With HSE06 on r²SCAN geometries, we obtain for an O atom (bonded to 3 In and 1 Zn; to 2 In and 1 Zn without the defect; 2.87 Å from the defect) at an O vacancy (charge +2; the missing O was bonded to 3 In and 1 Zn; nearest metals Zn at 1.9 Å, In at 2.1 Å, In at 2.4 Å, In at 2.9 Å and In at 3.3 Å) in amorphous In-Zn oxide (In:Zn = 2:1) (remark: such values missed their lab check; a learned potential made the glass; includes a lasting rearrangement of the glass; the sign means little, as η is near 1) a nuclear quadrupole coupling constant C_Q of ¹⁷O of 2.15 MHz.